First-principles data

Within r2SCAN+rVV10, a surface Ge atom (bonded to 3 Ge, and to Zr of the adsorbate; 0.3 Å below the adsorbate-free surface's top heavy atom) beside intact adsorbed ZrCl4 on bare Ge(100) p(2×2) surface with tilted dimers (adsorbed at a surface density of 0.78 × 10¹⁴ per cm²) is found to have a shortest Ge–Ge bond of 2.45 Å, a Ge-Ge bond length (max) of 2.51 Å and a distance from surface Ge to the bonded Zr atom of the adsorbate of 2.74 Å.